Computed values

- orthorhombic tungsten(IV) telluride, -1% uniaxial strain along [010]: PBE+D3(BJ) longest W bond length in the first coordination shell 2.822 Å, mean strain normal to the load axis 0.354 %
- Ni2EuGe2 (space group No. 139), -1.5% uniaxial strain along [110]: GGA-PBE cell volume per atom 17 Å³/atom
- Bi2Sn4Cu5Au (space group No. 8), -0.75% biaxial strain in the (001) plane: GGA-PBEsol mean density of states in a window of roughly ±0.4 eV centred on E_F 0.372 states/eV per atom, mean in-plane stress σ_∥ (positive = tensile) -1.192 GPa
- titanium(II) bromide, nanosheet: DFT-LDA theoretical smallest direct gap 0.416 eV
- ScIn3N4 (space group P3m1): GGA-PBE theoretical smallest direct gap 0.629 eV
- In3Ga4As3Sb4 (space group R3m), +1.5% uniaxial strain along [0001]: MACE-MPA-0+D3(BJ) (machine-learned potential) cell volume per atom 29 Å³/atom
- Ag2TaNbO6 (space group R-3): GGA-PBE E_f -1.9 eV/atom
- Zn2MgO3 (space group No. 156), -0.75% biaxial strain in the (0001) plane: r²SCAN unit cell dimension a 3.229 Å, lattice parameter c 15.63 Å, theoretical density 4.778 g cm⁻³, ⟨d_NN⟩ 1.966 Å, shortest Mg–neighbor distance in the first coordination shell 1.953 Å, longest Mg bond length in the first coordination shell 1.974 Å